Computed values

Formula	Symmetry	Case	Theory	Result
HgCdSeTe	Pm	uniaxial strain ∥ [001]: +0.8%	MACE-MPA-0 (machine-learned potential)	minimum optical phonon frequency ω_min at the Γ point (imaginary modes negative) 22.70 cm⁻¹
LiZrIrSi	F-43m	-	WC	mh* (harmonic average over directions) 0.666 m_0
SnGe5	Imm2	-	rSCAN	computed band gap 0.00 eV
PbSi8C	R3m	-	BEEF-vdW	volume per atom 20.1 Å³/atom